Relaxed structures from a DFT study of the gas-phase ligand exchange HfH3(CH3O) + AlH3 → HfH4 + AlH2(CH3O)

They can include metastable forms and fragments. Learned potentials proposed many of the starting structures.

The reactants' complex (1 Al, 1 C, 9 H, 1 Hf and 1 O atoms, singlet), relaxed in ωB97X-D3(BJ):
13
pbc="F F F"
Hf -0.727 -0.272 -0.406
C 2.507 -0.284 -1.04
H 3.014 -1.005 -0.378
H 2.712 -0.561 -2.087
H 2.919 0.721 -0.854
O 1.125 -0.295 -0.803
H -0.927 1.526 0.678
H -1.293 -2.049 -0.452
H -1.546 0.656 -1.802
Al -1.887 0.713 1.782
H -0.741 -0.505 1.689
H -2.427 1.329 3.119
H -2.728 0.024 0.555
